- NbMoS2Se2 (No. 8): PBE+D3(BJ) avg. NN distance at the Mo site (6 neighbors) 2.478 angstrom
- MoSnSe4 (No. 10): rev-vdW-DF2 avg. NN distance at the Mo site (6 neighbors) 2.558 angstrom
- MoSnS4 (P2/m): r2SCAN+rVV10 avg. NN distance at the Mo site (6 neighbors) 2.430 angstrom
- WMo3O8 (P2/m): r2SCAN avg. NN distance at the Mo site (6 neighbors) 2.020 angstrom